First-principles data

Calculations on a neutral Zr-on-Mo antisite in MoZr3C2N2 (P1) (32-atom cell, from the pure elements) with PET-MAD-S 1.6 (machine-learned potential) yield a formation energy of -2.79 eV.

With PBEsol, we obtain for a neutral Cr-on-Ga antisite in GaRh6Cr (P4/mmm) (32-atom cell, from the pure elements) a formation energy of 0.82 eV.